DFT results

compound & space group & system & theory & result \\
\hline
Li3AgH4Se4 & P2 & - & optB88-vdW & average electron effective mass 0.36 m₀ \\
BaCaMg4Sb4 & Cmme & superlattice, 2/2 stacking & PBE0 & 50th-percentile optical transition energy 4.120 eV \\